compound  case  theory  remark  result
N diffusion along the coincidence interface of Ru(0001) with Ta-terminated WC-type TaN(0001)  16:13 supercell match, relative rotation 13.9°, with the strain (2.2% and 2.2%) applied to TaN  GGA-PBEsol  the same calculation in r2SCAN missed its lab check; an idealized interface  migration barrier of the interstitial N (along [2-1-10]) 2.56 eV; migration barrier of the interstitial N (along [01-10]) 2.56 eV
N diffusion along the coincidence-site-lattice interface between Cu(111) and Ti(0001)  near-coincidence match 4:3, rotated through 30°, Ti layer strained in plane by -0.6% and -0.6%  GGA-PBEsol  the same calculation in r2SCAN missed its lab check; an idealized interface; the defect probably lies lower away from the interface  migration barrier of the interstitial N (along [-101]) 0.13 eV; migration barrier of the interstitial N (along [1-21]) 0.13 eV